Computed values

When a Zn_{i} center in monoclinic Sc2Se2S in C2/m is calculated with the study of a defect (r2SCAN, against HSE06's band edges), the defect formation energy (DFE) with EF at the center of the band gap, under defect-favoring growth conditions is -0.08 eV and the interstitial formation energy at mid-gap (elemental reference) is -0.24 eV.
When monoclinic Pd3Au13 in C2/m is calculated with r²SCAN, the formation energy from the elements is -0.1 eV per atom.
When alpha-zirconium(10-11) is calculated with r2SCAN+rVV10, the surface energy σ is 1.9 J m-2. In the lab, Zr (α (hcp), P63/mmc) shows a mean surface energy of 1.9 J/m².
When monoclinic PdIrO4(10-1) in P2/m is calculated with the study of a molecule's splitting in DFT (r2SCAN, on a path from the gas that only a learned potential relaxed) (remark: on (10−1)), the H2 dissociation barrier starting from the gas-phase molecule at the r2SCAN level is 0 eV.